PBEsol gives Y2CrAlO6 (P4/mmm) (remark: not the ground state) a bulk elastic modulus of 213 GPa.
HSE06 gives Sn1 Ti5 (Cmmm, #65) a bulk elastic modulus of 123 GPa.
LDA predicts that P1 Sb2 Te4 (R3̄m, #166) has a bulk elastic modulus of 52 GPa.
optB88-vdW predicts that VCuSn2 (P4/mmm) (remark: not the ground state; doubtful) has a bulk elastic modulus of 98 GPa.
SevenNet-0 (machine-learned potential) predicts that Ta7Pd (Pm-3) has a bulk elastic modulus of 217 GPa.
SevenNet-0 (machine-learned potential) gives Hf4 Mg1 N2 Se1 (P6̄m2, #187) a bulk elastic modulus of 117 GPa.
r2SCAN predicts that Co1 Ru3 (Imm2, #44) has a bulk elastic modulus of 294 GPa.
PET-OMat-S (machine-learned potential) predicts that Al1 Ni2 Ta1 (P4/mmm, #123) has a bulk elastic modulus of 180 GPa.